Computed values

crystal; case; method; remark; 0 K thermochemical limit for the reaction [eV]
gas-phase dissociative electron attachment e⁻ + SbH(tBu)2 → SbH(tBu) + tBu⁻; -; PBE0-D3(BJ)//ωB97X-D3(BJ); not checked against measurements; 2.14
gas-phase dissociative ionization e⁻ + Si(tBu)F3 → Si(tBu)F2⁺ + F + 2 e⁻; -; CCSD(T)//ωB97X-D3(BJ); not checked against measurements; 14.37
gas-phase dissociative electron attachment e⁻ + SiF3(iPr-amd) → SiF3⁻ + iPr-amd; iPr-amd: N,N'-diisopropylacetamidinato; B2GP-PLYP-D3(BJ)//ωB97X-D3(BJ); not checked against measurements; 2.53
the gas-phase ion-pair formation e⁻ + SbMe2(tBu) → SbMe2⁻ + tBu⁺ + e⁻; -; B2GP-PLYP-D3(BJ)//ωB97X-D3(BJ); not checked against measurements; 8.07
gas-phase dissociative ionization e⁻ + TeCl(OSiMe3) → TeCl⁺ + OSiMe3 + 2 e⁻; -; r2SCAN-D4//ωB97X-D3(BJ); not checked against measurements; 11.46
gas-phase dissociative electron attachment e⁻ + YCl3(NMe3) → YCl2(NMe3) + Cl⁻; -; ωB97M-V//ωB97X-D3(BJ); not checked against measurements; 2.24
gas-phase dissociative electron attachment e⁻ + BH(tBu)2 → BH(tBu)⁻ + tBu; -; PBE0-D3(BJ)//ωB97X-D3(BJ); "not checked against measurements; a ground state's spin is unsure"; 3.68
gas-phase dissociative electron attachment e⁻ + NbF5(SMe2) → NbF4(SMe2) + F⁻; -; r2SCAN-D4//ωB97X-D3(BJ); not checked against measurements; 2.33
gas-phase dissociative ionization e⁻ + TiCp(NH2)2 → Ti(NH2)2⁺ + Cp + 2 e⁻; -; CCSD(T)//ωB97X-D3(BJ); not checked against measurements; 10.89
gas-phase dissociative ionization e⁻ + GaCp3 → GaCp2 + Cp⁺ + 2 e⁻; -; r2SCAN-D4//ωB97X-D3(BJ); not checked against measurements; 10.59
gas-phase ion-pair formation e⁻ + Hf(OMe)4(OMe2) → Hf(OMe)3(OMe2)⁺ + OCH3⁻ + e⁻; -; ωB97M-V//ωB97X-D3(BJ); not checked against measurements; 7.71
gas-phase dissociative electron attachment e⁻ + RhCp(vtms)(CO) → Rh(vtms)(CO) + Cp⁻; vtms: vinyltrimethylsilane; ωB97M-V//ωB97X-D3(BJ); not checked against measurements; 1.67
gas-phase dissociative ionization e⁻ + GaMe2(tBu) → GaMe(tBu) + CH3⁺ + 2 e⁻; -; CCSD(T)//ωB97X-D3(BJ); not checked against measurements; 13.02
gas-phase dissociative ionization e⁻ + VH(NHMe)3 → VH(NHMe)2 + NHMe⁺ (rearranged) + 2 e⁻; -; r2SCAN-D4//ωB97X-D3(BJ); not checked against measurements; 9.39
gas-phase dissociative electron attachment e⁻ + CoCp(C2Me2) → CoCp⁻ + MeC≡CMe; C2Me2: 2-butyne; r2SCAN-D4//ωB97X-D3(BJ); "not checked against measurements; a ground state's spin is unsure; a structure keeps a stray imaginary mode"; 1.47
gas-phase dissociative ionization e⁻ + RuCpH(CO) → RuCpH⁺ + CO + 2 e⁻; -; CCSD(T)//ωB97X-D3(BJ); "not checked against measurements; some of this molecule's thresholds have a large triples correction"; 9.31
Cr(CO)4⁻ formation from gaseous Cr(CO)4(NH3) by electron-induced dipolar dissociation with loss of NH3⁺; -; PBE0-D3(BJ)//ωB97X-D3(BJ); not checked against measurements; 9.57
gas-phase ion-pair formation e⁻ + PdCp2 → PdCp⁺ + Cp⁻ + e⁻; -; B2GP-PLYP-D3(BJ)//ωB97X-D3(BJ); "not checked against measurements; a ground state's spin is unsure"; 7.59
gas-phase dissociative electron attachment e⁻ + Hf(NMe2)3(OAc) → Hf(NMe2)3⁻ + OAc; -; ωB97M-V//ωB97X-D3(BJ); not checked against measurements; 5.92
neutral loss of NiPr2 on electron ionization of gaseous SeH(NiPr2) (products: SeH⁺ + NiPr2 + 2 e⁻); -; PBE0-D3(BJ)//ωB97X-D3(BJ); not checked against measurements; 11.67
gas-phase dissociative electron attachment e⁻ + W(O)Et4 → WEt4⁻ (rearranged) + O; -; PBE0-D3(BJ)//ωB97X-D3(BJ); not checked against measurements; 6.33
gas-phase dissociative ionization e⁻ + MnCp(CO)(N2) → MnCp(N2)⁺ + CO + 2 e⁻; -; ωB97M-V//ωB97X-D3(BJ); "not checked against measurements; a ground state's spin is unsure"; 6.61
gas-phase dissociative electron attachment e⁻ + ZrCpBr2 → ZrBr2 + Cp⁻; -; CCSD(T)//ωB97X-D3(BJ); not checked against measurements; 3.13
gas-phase dissociative electron capture by [ScCl3(thf)] producing a free Cl atom and [ScCl2(thf)]⁻ in the form of a weakly bound ion–molecule complex; thf: tetrahydrofuran; PBE0-D3(BJ)//ωB97X-D3(BJ); not checked against measurements; 5.08
gas-phase dissociative electron attachment e⁻ + RhCp(CO)(NCMe) → RhCp(NCMe)⁻ + CO; NCMe: acetonitrile; PBE0-D3(BJ)//ωB97X-D3(BJ); not checked against measurements; 0.74
ion-pair process e⁻ + SbH2(NiPr2)(g) → SbH2⁻(g) + NiPr2⁺(g, rearranged) + e⁻; -; B2GP-PLYP-D3(BJ)//ωB97X-D3(BJ); not checked against measurements; 5.34
gas-phase dissociative ionization e⁻ + Zr(NH2)2(NMe2) → Zr(NH2)2 + NMe2⁺ (rearranged) + 2 e⁻; -; CCSD(T)//ωB97X-D3(BJ); "not checked against measurements; a ground state's spin is unsure"; 9.85
ligand-cation channel of electron-impact ionization of Mg(OH)(Me-amd) vapor, giving rearranged Me-amd⁺, neutral Mg(OH) and 2 e⁻; Me-amd: N,N'-dimethylacetamidinato; r2SCAN-D4//ωB97X-D3(BJ); not checked against measurements; 12.33
gas-phase dissociative ionization e⁻ + AsMe2(OtBu) → AsMe(OtBu)⁺ + CH3 + 2 e⁻; -; PBE0-D3(BJ)//ωB97X-D3(BJ); not checked against measurements; 9.65
dissociative ionization of gas-phase ReOF4 by electron impact to give ReF4⁺ + O + 2e⁻; -; CCSD(T)//ωB97X-D3(BJ); "not checked against measurements; some of this molecule's thresholds have a large triples correction"; 16.19
gas-phase dissociative ionization e⁻ + AsMe2(OSiMe3) → AsMe2⁺ + OSiMe3 + 2 e⁻; -; r2SCAN-D4//ωB97X-D3(BJ); not checked against measurements; 11.49
gas-phase dissociative ionization e⁻ + ZrCp(NMe2)2 → ZrCp(NMe2) + NMe2⁺ (rearranged) + 2 e⁻; -; ωB97M-V//ωB97X-D3(BJ); not checked against measurements; 9.63